First-principles data

Crystal; Symmetry; Functional; Result; observed
iron(III) oxide; Cm; r²SCAN+U; total magnetic moment per atom 0.00 μ_B/atom; Fe2O3 (maghemite (γ)): saturation moment per atom 0.486 μB (0 K)
Sc2TiCrC4; Immm; r²SCAN; incompressibility 194 GPa; -
NaPt2Se3; R-3m; r²SCAN; volume 23.1 A^3/atom; -
K2HgSnTe4; I-42m; r²SCAN; formation enthalpy -0.70 eV per atom; -
U2BeSi; Pmn21; r²SCAN; formation enthalpy -0.17 eV per atom; -
La4PI5; C2/c; r²SCAN+rVV10; "D_calc 5.42 g/cc; decomposition energy (negative if stable) 40 meV per atom; cohesive energy 4.44 eV per atom; N(EF) 0.54 per eV per atom"; -
Cs2K2Ni3F10; I4/mmm; r²SCAN+U; D_calc 4.57 g/cc; -
Li6Cd3As4; R3m; r²SCAN; incompressibility 47 GPa; -
Y3Mn2N5; Immm; r²SCAN; incompressibility 175 GPa; -
Sc6RuOsAl; Immm; r²SCAN; volume 20.9 A^3/atom; -
S8I; P-1; r²SCAN+rVV10; volume 28.6 A^3/atom; -
CsBaCl3; Pm-3m; r²SCAN0; total magnetic moment per atom 0.00 μ_B/atom; -